Calculated properties

## wurtzite Al₀.₆₇Sc₀.₃₃N(0001) film sandwiched between two Pt(111) electrodes under short-circuit boundary conditions, 8 cation planes, ordered alloy, rarer cation in zigzag chains, fcc Pt strained to fit, abrupt single-domain slab, top electrode terminated by an Ru plane in place of its first Pt plane, P pointing away from the top interface
r2SCAN+rVV10 results
remark: not checked against measurements; an electrode reconstructed
shift of the top interface's electron barrier from the unmodified interface's: -0.25 eV

## low-cristobalite SiO₂(101) (single-silanol coverage: 4.9 nm⁻²), band of the O-H stretch of hydrogen-bonded OH bonded to Si (one mode per cell) at the reacting site before the step O-HfCl3* + tBuOH → O-HfCl2(OtBu)* + HCl (earlier: HfCl4 binds at O-H and loses Cl as HCl), slab model with a cell area of 1.6 nm²
PBEsol results
mean length of the stretching bonds: 0.985 Å

## bare zinc-blende ZnS(110), surface Zn atom (bonded to 3 S, and to Cl of the adsorbate; level with the adsorbate-free surface's top heavy atom) beside reacted SiCl4 (split into Cl3Si (on S and Zn) and Cl (on Zn)), at a coverage of 0.82/nm²
PBEsol ΔSCF on r2SCAN+rVV10 geometries results
remark: its lab check passed, but had no case like this; other products may be lower
core-level Zn 2p3/2 binding-energy shift (relative to the substrate's own line): 0.00 eV

## cubic In₂O₃, Zn replacing In (Zn_In), 6-coordinate In site, mean In–O bond length 2.19 Å, spin-only moments 2 μB (charge +1) and 1 μB (charge 0)
HSE06 results
remark: the same atoms are lower as another defect; such values missed their lab check
relaxation energy (charge +1, from the geometry of charge 0): 0.66 eV
Huang Rhys factor (charge +1, from the geometry of charge 0): 21
effective phonon energy (charge +1, along the +1/0 configuration coordinate): 25 meV
relaxation energy (charge 0, from the geometry of charge +1): 1.14 eV
Huang Rhys factor (charge 0, from the geometry of charge +1): 34
effective phonon energy (charge 0, along the +1/0 configuration coordinate): 30 meV

## GaN (gallium nitride), complex formed by a Be interstitial defect and Mn replacing Ga (Beᵢ–Mn_Ga), charge +1, spin 5/2, about Cs symmetry, nucleus: Ga with 4 N at 1.91 to 1.96 Å, 3.18 Å from the atom with the most spin, mean of 2 alike
r2SCAN on HSE06 geometries results
quadrupole coupling eQVzz/h of ⁶⁹Ga: 9.49 MHz
net spin on the atom (in its Voronoi cell): 0.010 electrons

## gaseous PO(OMe)2, name: dimethoxooxophosphorus
binary-encounter-Bethe (BEB) theory on G0W0 levels//ωB97X-D3(BJ) results
remark: not checked against measurements
electron-impact ionization rate coefficient (Maxwellian electrons, kT = 2 eV): 2e-16 m³/s
electron-impact ionization rate coefficient (Maxwellian electrons, kT = 3 eV): 1.9e-15 m³/s
electron-impact ionization rate coefficient (Maxwellian electrons, kT = 5 eV): 1.4e-14 m³/s
electron-impact ionization rate coefficient (Maxwellian electrons, kT = 10 eV): 8.1e-14 m³/s

## 4H-SiC (P6₃mc, No. 186), complex formed by Sc replacing Si and Mg replacing Si (Sc_Si–Mg_Si), 4H polytype, charge +1, spin 2, on the hexagonal site of Si and the quasi-cubic site of Si, about Cs symmetry, nucleus: C with 3 Si at 1.86 to 1.88 Å and 1 Sc at 2.16 Å, with the most spin
PBEsol on HSE06 geometries results
remark: the ground state is unsure; not a gapped ground state in this method
isotropic ¹³C hyperfine coupling a: 9.46 MHz
axial ¹³C hyperfine coupling b (A∥ = a + 2b): 9.69 MHz
net spin on the atom (in its Voronoi cell): 0.413 electrons

## V_O+NH defect near the interface of orthorhombic-phase HfO₂(100) on amorphous SiO₂, orthorhombic HfO₂ side, distance to interface 1 = 0.7 Å
HISS results
remark: one site in one model; a metastable level in HSE06; the passivant doesn't stay bonded at the defect; its depth differs with its charge; the same calculation in HSE06 missed its lab check
transition level above valence band of orthorhombic HfO2 (+4/+3): 2.64 eV
transition level above valence band of orthorhombic HfO2 (+3/+2): 2.57 eV
transition level above valence band of orthorhombic HfO2 (+2/+1): 3.33 eV

## bare β-Ga2O3(010), Br atom (bonded to 2 Ga of the surface) of reacted HBr (split into Br (on Ga) and H (on O)), coverage 0.73 per nm²
r2SCAN ΔSCF on r2SCAN+rVV10 geometries results
remark: not checked against measurements; the surface is metastable, as it has a lower form; other products may be lower
core-level Br 3d5/2 binding-energy shift (relative to Br bonded to H in gaseous HBr): -1.62 eV
initial-state part of the Br 3d5/2 shift (relative to Br bonded to H in gaseous HBr): 0.77 eV
final-state (screening) part of the Br 3d5/2 shift (relative to Br bonded to H in gaseous HBr): -2.39 eV

## In-Ga-Zn oxide (amorphous, 4:1:1 metal atomic ratio), O atom (bonded to 2 In and 1 Ga at 1.84 to 2.09 Å), quenched sample no. 7, free of defects
r2SCAN with semicore states results
remark: such values missed their lab check; a learned potential made the glass
quadrupole coupling C_Q of ¹⁷O: 5.60 MHz

## monoclinic ZrO₂ (P2₁/c, No. 14), complex formed by N replacing O and Cl replacing O (N_O–Cl_O), charge -1, spin 1/2, on the O site with 4 Zr at a mean 2.21 Å and the O site with 3 Zr at a mean 2.09 Å, about C1 symmetry, nucleus: Zr with 6 O at 2.10 to 2.28 Å and 1 Cl at 2.42 Å, with the most spin
r2SCAN on HSE06 geometries results
remark: hardly checked against measurements for such a metal; the orbital term is left out, and may be large; the isotropic part lacks core polarization; in a test radical the isotropic part was over 25% off the all-electron value
axial ⁹¹Zr hyperfine coupling b (A∥ = a + 2b): -8.22 MHz

## isolated Al adatom on monolayer MoS₂ under 3% biaxial tensile strain
PBEsol results
remark: the same calculation in r2SCAN+rVV10 missed its lab check on metal adatoms
adsorption energy from the free atom (negative if bound): -2.017 eV

## rutile SnO₂ (P4₂/mnm, No. 136), complex formed by a Sn-site vacancy and Ta replacing Sn (V_Sn–Ta_Sn), charge state -2, total spin 1/2, approximate point group C1
PBEsol on HSE06 geometries results
net spin on all the O atoms: 1.02 electrons
net spin on all the Sn atoms: -0.02 electrons
net spin on all the Ta atoms: 0.00 electrons

## additional C atom in a-MoN, single supercell, most stable site, Mo neighbour distances 2.02, 2.07, 2.07, 2.12, 2.16 Å
r2SCAN results
remark: a most stable site has a host atom moved to another place, and a lower one may have been missed; a learned potential made the glass
vibrational frequency of C in the fixed host (lowest of three modes): 473 cm⁻¹
vibrational frequency of C in the fixed host (middle of three modes): 660 cm⁻¹
vibrational frequency of C in the fixed host (highest of three modes): 756 cm⁻¹

## reaction H2* → 2 H* on Si-terminated PtSi(011) (axes b < a < c) precovered with 12.7 Pt per nm², periodic surface cell of 1.58 square nanometres
rev-vdW-DF2 results
remark: this method missed its lab check on clean surfaces' barriers; the surface itself rearranges; the layer rearranges into a lower form than its reference; it may split as it lands; the layer has a lower arrangement that the search missed; counts from the reactant's rearranged layer; the layer is metastable
activation barrier from the adsorbed reactant: 0.02 eV

## the reaction cyclo[CCHCHCHCHCH]* → cyclo[CCCHCHCHCH]* + H* on Ru/Si-terminated CsCl-type RuSi(110) precovered with 12.3 Si per nm², 0.97 nm² cell
harmonic transition-state theory on RPBE//rev-vdW-DF2 results
remark: the barrier may be too high, as the path starts above the reactants' lowest state; the surface itself rearranges
log10 of the backward rate constant in s⁻¹ (300 °C, per site at unit coverages): 2.4

## intermetallic Mo₃Al (Pm3̄n, No. 223), vacancy-mediated migration of Ga, begun from Ga on an Mo site and an Mo vacancy, lowest pair configuration with Ga relocated to an Al site
PBEsol on r2SCAN geometries results
remark: not checked against measurements; an upper bound; activation energies built on it missed their lab check
migration barrier (in all three dimensions): 3.38 eV
top of the highest hop in which the guest moves (above the lowest guest-vacancy pair): 2.07 eV

## solid CaF₂ (Fm-3m), etch reaction CaF2(s) + CH3OH(g) → CaF(OCH3)(g) + HF(g)
RPBE//r2SCAN+rVV10 results
remark: only r2SCAN+rVV10 has a lab check's verdict
overall reaction energy per atom removed: 3.88 eV

## amorphous oxide of In and Ga in the atomic ratio 1:1, In atom (neighbours O at 2.09, 2.11, 2.25 and 2.35 Å; H at 1.73 Å; nearest metal In at 3.15 Å; 1.73 Å from the defect) at an O vacancy with one H 2.5 Å away (charge -1; as H on metal; the missing O was bonded to 3 In; the metals nearest to the vacant site are In at 1.6 Å, In at 1.9 Å, In at 2.2 Å, Ga at 3.2 Å and In at 3.5 Å)
r2SCAN results
remark: such values missed their lab check, which had only other elements; a learned potential made the glass; metals trap two of the electrons, and in HSE06 such forms are almost never as stable as charge +1
quadrupole coupling C_Q of ¹¹⁵In: -442 MHz
field-gradient asymmetry η: 0.60

## bare Ir(111) surface, band of the rock of CH2 bonded to C and Ir (mixed with the rock of CH3 bonded to C; one mode per cell) at the reacting site before the step Et* + H* → C2H6 (earlier: C2H6 dissociates at a bond to H), slab model with a cell area of 1.0 nm²
rev-vdW-DF2 results
remark: not checked against measurements
infrared intensity (per cell, field normal to the surface): 0.0 km/mol

## one adsorbed Ag atom on the bare (110) surface of GaAs
rev-vdW-DF2 results
remark: the same calculation in r2SCAN+rVV10 missed its lab check on barriers
hopping diffusion barrier in the easiest direction: 0.159 eV
hopping diffusion barrier in the second easiest direction: 0.781 eV

## near-interface V_C at the polar faces of 4H-SiC under nitrided SiO₂, 3.8 Å into the 4H-SiC from interface 1, the Si face, (0001), of 4H-SiC against nitrided SiO2, at a site bonded to 4 Si
r2SCAN results
remark: one site in one model; shallow levels aren't counted
stable charge with the Fermi level at the VBM of 4H-SiC: 2 e
stable charge with the Fermi level at the CBM of 4H-SiC: -2 e

## third transition state in the aqueous cleavage of the Si-O bond of Si(OH)3-OSn(OH)3 (a cluster model of a silicate of Sn) by HF, 3 further explicit waters, etchant at 1 mol/L, associative path; at this point: Si-O breaks
B3LYP-D4/C-PCM results
Si-O distance (bond to the leaving group): 2.284 Å
magnitude of the imaginary frequency: 139 cm-1

## VN (Fm-3m), in shear on (001) along [110], other stresses relaxed
RPBE results
remark: in r2SCAN the structure is unstable, or nearly so, even before it's strained
true shear stress (at 1.4% shear strain): 1.82 GPa
true shear stress (at 3.5% shear strain): 4.45 GPa
true shear stress (at 7% shear strain): 8.50 GPa
true shear stress (at 10.5% shear strain): 11.9 GPa
true shear stress (at 14% shear strain): 14.4 GPa
true shear stress (at 17.5% shear strain): 16.6 GPa

## wurtzite AlN (P63mc), Sb on N's site, charge +2, spin 1, about Cs symmetry, nucleus: N with 4 Al at 1.87 to 1.91 Å, 2.99 Å from the atom with the most spin, mean of 2 alike
DD-PBE0 on HSE06 geometries results
isotropic ¹⁴N hyperfine coupling a: 9.24 MHz
axial ¹⁴N hyperfine coupling b (A∥ = a + 2b): 3.07 MHz
quadrupole coupling eQVzz/h of ¹⁴N: -0.40 MHz
net spin on the atom (in its Voronoi cell): 0.119 electrons

## β-Si3N4(0001) with 6.0 NH2 and 6.0 NH per nm², reaction N-SiH2(NMe2)* + NH3 → N-SiH2(NH2)* + HNMe2 (co-reactant's ligand exchange; following N-H* + SiH2(NMe2)2 → N-SiH2(NMe2)* + HNMe2; the grafted Si is bonded to one NH of the surface), 1.50 nm² cell
transition-state theory on HSE06-D3(BJ)//r2SCAN+rVV10 results
remark: r2SCAN+rVV10 missed its lab check on barriers
log10 of the rate of crossing the barrier in s⁻¹ (from the gas at 1 Torr, per free site, 100 °C): -13.2
log10 of the rate of crossing the barrier in s⁻¹ (from the gas at 1 Torr, per free site, 200 °C): -10.0
log10 of the rate of crossing the barrier in s⁻¹ (from the gas at 1 Torr, per free site, 300 °C): -7.8
log10 of the rate of crossing the barrier in s⁻¹ (from the gas at 1 Torr, per free site, 400 °C): -6.3
log10 of the rate constant of crossing the barrier in s⁻¹ (from the adsorbed state, 100 °C): -8.7
log10 of the rate constant of crossing the barrier in s⁻¹ (from the adsorbed state, 200 °C): -4.8

## Si(100)-(2×1):F with F–Si–Si–F dimers, C atom (in C9H17N2Zr; bonded to H, 2 C and Zr; one of 5 alike) of reacted ZrCp(NMe2)3 (split into C9H17FN2Zr (with F from the slab, on F) and C2H6N (on Si)), at a coverage of 0.85/nm²
r2SCAN on r2SCAN+rVV10 geometries results
remark: other products may be lower
Bader charge of C (ground state): -0.31 e
Bader charge of C (with the core hole, counting its charge): -1.30 e
adsorbate's gain of Bader electrons with the core hole (which overstates the charge transfer): 0.11
range of the initial-state C 1s shifts over the like atoms (highest less lowest): 0.08 eV

## zinc-blende SiGe (F4̄3m, No. 216), complex formed by a Ge-site vacancy and P replacing Ge (V_Ge–P_Ge), ordered-alloy cell, spin magnetization 0 μB with defect charge +1 and 1 μB with defect charge 0, defect charge 0 taken in a metastable atomic arrangement
HSE06 results
remark: the same atoms are lower as another defect; from an extrapolated curve; such barriers missed their lab check, and real ones can be far lower
classical capture barrier from the configuration-coordinate curves (electron capture at charge +1): 1.77 eV
classical capture barrier from the configuration-coordinate curves (hole capture at charge 0): 0.00 eV

## bare Mo(110) surface, band of the twist of CH2 bonded to C and three Mo (mixed with the twist of CH2 bonded to C and two Mo; one mode per cell) at the reacting site after the step Et* → CH2=CH2* + H* (earlier: Et is adsorbed alone), slab model with a cell area of 1.1 nm²
PBEsol results
remark: such values missed their lab check in r2SCAN+rVV10; the product may have lower forms
harmonic wavenumber: 819 cm-1

## vacancy-compensated Be-doped Pca2₁ HfO₂, Be on 3.12% of cation sites and vacancies on 1.56% of O sites, (001) layer, +2% biaxial strain, one quasi-random Hf₃₁BeO₆₃ structure, lowest polarization-inversion path found with no constraint on the path, 32 formula units
LDA results
remark: not checked against measurements; the path passes a structure below both polar states
switching barrier: 25.3 meV per formula unit

## amorphous oxide of Ga and Zn in the atomic ratio 5:1, Ga atom (bonded to 5 O; 3.15 Å from the defect) at interstitial H (charge -1; as a hydroxyl; nearest metals Ga at 2.3 Å, Ga at 2.3 Å, Zn at 3.0 Å, Ga at 3.0 Å and Ga at 3.1 Å)
r2SCAN results
remark: not checked against measurements; a learned potential made the glass; the structure isn't a minimum in HSE06; metals trap two of the electrons; without the cell's charged background, about 0.2 eV higher per unit of positive charge; with the core hole its sign may differ
initial-state Ga 1s binding-energy shift (relative to its element's mean in the defect-free film): -0.24 eV
initial-state Ga 1s binding-energy shift (relative to the same atom without the defect): -0.08 eV

## reaction Zr(CH3O)* + H* → Zr* + CH3OH* on Si-terminated ZrSi2(021) (axes c < a < b)
r2SCAN+rVV10//rev-vdW-DF2 results
remark: the same calculation in rev-vdW-DF2 missed its lab check; the path's real top is probably higher; only an estimate, as no saddle converged
activation barrier from the separately adsorbed reactants: 2.43 eV